* the reaction CO2* → CO* + O* on Al-terminated NiAl(100): RPBE//rev-vdW-DF2 (remark: not checked against measurements) reaction energy (each species adsorbed separately) -0.57 eV
* Ge vacancy near the SiO2/Ge(001) interface, 7.7 Å into the Ge from interface 1, at a site bonded to 4 Ge: HSE06 (remark: one site in one model) net spin moment (charge state +1) 1 μB, shortest distance across the vacancy, Ge-Ge (charge state +1) 3.54 Å, largest Hirshfeld spin of one atom, on Ge (charge state +1) 0.32 μB
* thermal ALD of CuAl2 on Al/Cu-terminated θ-CuAl2(101) from Cu(dmap)2, then Al(CH3)3, then H2, doses: 10 Pa for 2 s then 100 Pa for 10 s then 100 Pa for 10 s, with 5 s purges, dmap: 1-dimethylamino-2-propoxide: a mean-field microkinetic model on optB88-vdW//rev-vdW-DF2 (worse than guessing on published processes) (remark: this model missed its lab check; the precursor already loosens a ligand as it lands; the model has no sink for the precursor's carbon, so any that stays limits growth; saturation is unsure, as dense layers rebuild the surface; no growth of CuAl2; that may be false, as this functional puts deposition too far uphill) net Al growth per cycle (200 °C) 0.00 atoms/nm², net Cu growth per cycle (200 °C) 0.14 atoms/nm²
* amorphous In-Ga-Zn oxide (In:Ga:Zn = 10:1:1), Ga atom (with a share of the trapped electrons; neighbours O at 1.85, 1.90 and 1.94 Å; nearest metal Ga at 2.67 Å; 1.68 Å from the defect) at an O vacancy (charge 0; the missing O was bonded to 2 Ga and 1 Zn; nearest metals Ga at 1.5 Å, Ga at 1.7 Å, Zn at 2.1 Å, Ga at 3.2 Å and In at 3.5 Å): HSE06 on r2SCAN geometries (remark: such values missed their lab check; a learned potential made the glass; it may ionize in a larger cell) quadrupole coupling C_Q of ⁷¹Ga 18.5 MHz, field-gradient asymmetry η 0.65